According to r2SCAN meta-GGA, FeSeS (Pmn2$_1$) has an ε(0) of 21.2. At the r2SCAN meta-GGA level, SrPtF6 (P-31c) shows an ε(0) of 4.9. According to r2SCAN and r2SCAN+rVV10, WMoTe$_3$Se (P$\bar{6}$m2) has an ε(0) of 15.3. When InP (F-43m) is measured, the static permittivity is 12.61 (298 K, infrared). At the r2SCAN and r2SCAN+rVV10 level, zinc-blende indium phosphide shows an ε(0) of 12.5. At the r2SCAN+U and HSE06 level, Mg$_{30}$NiCoO$_{32}$ (P4/mmm) shows an ε(0) of 9.8. At the r2SCAN meta-GGA level, SrZrTeO6 (P312) shows an ε(0) of 11.2. At the r2SCAN+U and HSE06 level, Ag2MnTeO6 (R3) shows an ε(0) of 11.8. According to r2SCAN and r2SCAN+rVV10, Sb4Se3S3 (Pmc21) has an ε(0) of 80.2. At the r2SCAN meta-GGA level, Mg$_2$ZnSe$_2$S (Cmc2$_1$) shows an ε(0) of 7.4. At the r2SCAN meta-GGA level, KNa$_2$BN$_2$ (I4/mmm) shows an ε(0) of 8.9. At the r2SCAN and r2SCAN+rVV10 level, Cr2TiO8 (C2/c) shows an ε(0) of 12.0. According to r2SCAN meta-GGA, Al$_2$GeSe (I$\bar{4}$2d) has an ε(0) of 12.2.